Simulation summary

crystal & space group & system & method & remark & quadrupole coupling eQVzz/h of ¹¹⁵In [MHz] & net spin on the atom (in its Voronoi cell) [electrons] \\
\hline
bixbyite In$_2$O$_3$ & - & nitrogen–magnesium complex ($\mathrm{N_{O}}$–$\mathrm{Mg_{In}}$), charge +2, spin 1, on the In site with 6 O at a mean 2.19 Å, about C1 symmetry, nucleus: In with 5 O at 2.10 to 2.17 Å, 3.47 Å from the atom with the most spin & PBEsol on HSE06 geometries & - & 231 & 0.009 \\
monoclinic ZnGaInO$_4$ & P2/m & nitrogen–nitrogen complex ($\mathrm{N_{O}}$–$\mathrm{N_{O}}$), Ga and Zn ordered in rows, charge +2, spin 1, on the O site with 2 Ga and 2 Zn at a mean 1.99 Å and the O site with 3 In and 1 Zn at a mean 2.12 Å, about C1 symmetry, nucleus: In with 5 O at 2.08 to 2.31 Å and 1 N at 2.22 Å, 2.22 Å from the atom with the most spin & r²SCAN on HSE06 geometries & the ground state is unsure & 148 & 0.038 \\